Simulation summary

1. amorphous Ga-Zn oxide (Ga:Zn = 2:1), O atom (bonded to 1 Ga and 2 Zn; 3.21 Å from the defect) at an O vacancy with one H 3.5 Å away (charge -1; as H on metal; the missing O was bonded to 2 Ga and 1 Zn; the metals nearest to the vacant site are Ga at 1.3 Å, Ga at 1.8 Å, Zn at 2.1 Å, Ga at 3.2 Å and Ga at 3.5 Å): HSE06 on r2SCAN geometries (remark: such values missed their lab check; a learned potential made the glass; metals trap two of the electrons) quadrupole coupling C_Q of ¹⁷O 5.23 MHz
2. freestanding (111)-oriented HfO2 thin film 8 cation layers thick, cut from the ferroelectric orthorhombic Pca2_1 phase, polar axis c, with 4 × (O replaced by 2 F) on each face per 45 Å² cell: r2SCAN on r2SCAN+rVV10 geometries (remark: not checked against measurements) vacuum level at the polarization's positive face minus that at its negative face -1.93 eV
3. the aqueous conversion of [Cr(C2H6NO)(H2O)4]²⁺ (octahedral, quartet, ligand bound by 1 alcohol O and 1 amine N) to [Cr(C2H7NO)(OH)(H2O)4]²⁺ (octahedral, quartet, ligand bound by 1 alcohol O, protonated at amine N), balanced by liquid water; ligand, in any protonation state: ethanolamine: LC-ωPBE-D3(BJ)/SMD//B3LYP-D4 with no outer waters (remark: not checked against measurements) standard Gibbs energy change at 25 °C 17.2 kJ/mol
4. iridium [No. 225], In_Ir at the 1/2⟨110⟩ edge dislocation, Burgers vector 1/2⟨110⟩, line along ⟨112⟩, glide plane (111), one defect per 9.4 Å of line: r2SCAN on PBEsol geometries (remark: this method missed its lab check in other metals) binding energy to the dislocation (positive if they attract) 1.31 eV
5. dititanium nitride [No. 136], boron diffusing interstitially, in the fastest direction, along [001]: PBEsol + harmonic transition-state theory on rescaled r2SCAN geometries and vibrations (remark: not checked against measurements; one saddle of the network is mostly a move of host atoms, with an assumed prefactor) log10 of the diffusivity in m²/s (100 °C) -14.0, log10 of the diffusivity in m²/s (400 °C) -10.7, log10 of the diffusivity in m²/s (800 °C) -9.3, activation energy of diffusion (Arrhenius slope at 400 °C) 0.53 eV, log10 of the diffusion prefactor D0 in m²/s (400 °C) -6.8
6. hexafluoroacetylacetone (enol) adsorbed on fluorinated rutile SnO2(110), with 4.7 terminal F and 4.7 bridging F per nm², coverage 0.78 per nm², intact: HSE06-D3//r2SCAN+rVV10 (remark: not checked against measurements; the gap nearly closes, so it's sensitive to the cell and method; depends on the slab's thickness) adsorption energy (negative if bound) -0.54 eV
7. 4H-silicon carbide, complex of interstitial carbon and substitutional vanadium on the silicon site, 4H polytype, charge 0, spin 1/2, on the quasi-cubic site of Si, about Cs symmetry, nucleus: Si with 4 C at 1.84 to 1.90 Å, 3.13 Å from the atom with the most spin, mean of 2 alike: HSE06 hybrid DFT (remark: the isotropic part lacks core polarization) isotropic ²⁹Si hyperfine coupling a -14.8 MHz, axial ²⁹Si hyperfine coupling b (A∥ = a + 2b) -0.82 MHz
8. reduced-density amorphous InGaZnO4 (ρ = 4.75 g cm⁻³), O atom (bonded to 1 Ga and 2 Zn; 3.09 Å from the defect) at two interstitial H from a split H2 (charge 0; as one H on metal and a hydroxyl; the metals nearest to either H are Zn at 1.6 Å, Ga at 2.5 Å, Zn at 2.5 Å, Ga at 3.2 Å and In at 3.7 Å): r2SCAN meta-GGA (remark: not checked against measurements; a learned potential made the glass; with the core hole its sign may differ) initial-state O 1s binding-energy shift (relative to its element's mean in the defect-free film) -0.55 eV, initial-state O 1s binding-energy shift (relative to the same atom without the defect) -0.48 eV
9. monoclinic zirconia, hydrogen-calcium pair (H_i–Ca_Zr), charge 0, spin 1/2, about C1 symmetry: HSE06 hybrid DFT (remark: this charge is never the stable one) net spin on all the Ca atoms 0.01 electrons, net spin on all the H atoms 0.00 electrons, net spin on all the O atoms 1.03 electrons, net spin on all the Zr atoms -0.04 electrons
10. a Ga dangling bond (backed by three N) with added F near the interface of Si3N4 on GaN(1-100), 0.6 Å into the GaN from interface 1: HSE06 hybrid DFT (remark: one site in one model; the site was built around H, so may be tight; a lower structure may be missing; the passivant also bonds to other atoms; not checked against measurements) binding energy (positive if bound) relative to a free F atom (charge 0 before and after) 5.03 eV, binding energy (positive if bound) relative to a free F atom (Fermi level at mid-gap of GaN) 3.57 eV, binding energy (positive if bound) relative to a free F atom (Fermi level at the CBM of GaN) 5.03 eV
11. Hf0.5Zr0.5O2 in the polar orthorhombic phase (space group Pca2_1, No. 29) with uncompensated V_O on 3.12% of O sites, (111) film at +2% biaxial strain, one quasi-random Hf16Zr16O62 cell, uniform polarization reversal with oxygen crossing the cation planes, through Pbcm: DFT-LDA (remark: not checked against measurements) switching barrier 147.3 meV per formula unit, energy of the reversed state relative to the start, with the dopants left in place -2.0 meV per formula unit, spontaneous polarization (half the charge switched along c) 67.7 μC/cm²
12. rutile TiO2 [P42/mnm], Ir on Ti's site, net spin 3 μB at charge +2 and 2 μB at charge +1: HISS (remark: depends on the cell's size; such values missed their lab check) vertical emission energy if radiative (electron capture at charge +2) 1.96 eV, vertical photoionization energy (electron release from charge +1) 3.81 eV